Simulation summary

Formula	Case	Theory	Remark	Zn 2p3/2 binding energy shift relative to the substrate peak [eV]	ΔBE_initial(Zn 2p3/2) vs. substrate peak [eV]
hydroxylated wurtzite ZnO(0001), with 5.6 bridging OH per nm²	surface Zn atom (bonded to 3 O, and to N of the adsorbate; 1.4 Å below the adsorbate-free surface's top heavy atom; one of 2 alike) beside intact adsorbed N2H4, coverage 0.92 per nm²	r2SCAN ΔSCF on r2SCAN+rVV10 geometries	the slab has an unscreened polarization field; the slab's own field lowers the top's lines by roughly 0.2 eV against the substrate's; a bond of the surface opens	0.40	0.32